Calculated properties

rhombohedral CoFeSi₄ [R3̄m] ((0001)-plane biaxial strain: -1.2%) was studied in DFT (PBEsol), where its a-axis lattice constant equals 3.734 Å, its c equals 18.75 Å, its volumetric mass density equals 4.996 g/cm3, its average nearest-neighbor distance equals 2.303 Å, its shortest Si–neighbor distance in the first coordination shell equals 2.300 Å and its largest Si–ligand distance in the first coordination shell equals 2.323 Å.
PbCdGeTe4 [I-4] was studied in DFT (PBEsol), where its enthalpy of formation equals -0.09 eV per atom.
NbMn2Al [Fm-3m] was studied in LAK (remark: doubtful), where its enthalpy of formation equals -0.27 eV per atom.
Within PET-OMat-S (machine-learned potential), orthorhombic TiZr₂HfSi₄ [Pmm2] is found to have a volume of 17.3 Å³ per atom.
Within SevenNet-0 (machine-learned potential), cubic MnCsH₃ [Pm3̄m] is found to have a Voigt–Reuss–Hill shear modulus of 31.35 GPa, a polycrystalline Young's modulus (Hill) of 75.37 GPa, an ω_max(Γ) of the simulation cell of 1319 cm-1, an isotropic Poisson ratio (VRH) of 0.202, a polycrystalline P-wave velocity of 4.249 km s⁻¹ and a shear sound speed (polycrystalline) of 2.597 km s⁻¹.
A two-dimensional structure of GeSSe was studied in HSE06 hybrid DFT (remark: doubtful), where its conduction band minimum below the vacuum level equals 5.44 eV.
Within DFT (PBE), SnWO5 [Pm] (-1.2% uniaxial strain along [001]) is found to have an a-axis lattice constant of 3.833 Å, a b of 3.800 Å, a c of 6.753 Å, a volumetric mass density of 6.509 g/cm3, an average nearest-neighbor distance of 1.910 Å and a shortest W–neighbor distance in the first coordination shell of 1.809 Å.
monoclinic GaAuSSe [Cm] ((001)-plane biaxial strain: -1%) was studied in r2SCAN+D3(BJ), where its a-axis lattice constant equals 10.07 Å, its b equals 4.299 Å, its c equals 4.115 Å, its volumetric mass density equals 7.062 g/cm3, its average nearest-neighbor distance equals 2.372 Å and its shortest Ga–neighbor distance in the first coordination shell equals 2.313 Å.
tetragonal HfZrO₄ (hafnium zirconate) [I4₁/a] was studied in AM05, where its computed energy gap equals 4.25 eV.
Within PBEsol+D3, Li6MgF8 [Fm-3m] (-2% biaxial strain in the (110) plane) (remark: doubtful) is found to have an orientationally averaged effective hole mass (harmonic average) of 2.507 m_0.
Within r2SCAN meta-GGA, ZnSbAsO [P4/nmm] (at 3 GPa) is found to have an a-axis lattice constant of 3.860 Å, a c of 8.835 Å, a volumetric mass density of 7.016 g/cm3, an average nearest-neighbor distance of 2.388 Å, a shortest O–neighbor distance in the first coordination shell of 2.260 Å and a largest O–ligand distance in the first coordination shell of 2.260 Å.
Within PET-OMAD-S (machine-learned potential), orthorhombic MoWSi₄ [Cmmm] (remark: without LO-TO splitting) is found to have a highest optical phonon frequency at Γ of 420 cm-1.